Calculated properties

Y$_6$ScInN$_8$ (space group P2/m, #10), -0.5% biaxial strain in the (001) plane by PBE+rVV10L => hole mass (harmonic mean over directions) 0.446 m_e
TiC (space group P6$_3$mc, #186) by RPBE => density of states within about 0.2 eV of the Fermi level 0.123 states/eV per atom
La$_2$LuAlO$_6$ (space group C2/m, #12), +1.6% uniaxial strain along [001] by HSE06@PBE => calculated smallest direct gap 6.039 eV
In$_2$B$_4$N$_3$P$_3$ (space group Amm2, #38) by HSE06@PBE => calculated band gap 1.26 eV